Computed values

CuY2Ge (No. 11) was studied in r²SCAN, where its ρλ along the worst axis equals 42.4 ×10⁻¹⁶ Ω m² and its current spin polarisation P equals 42 %.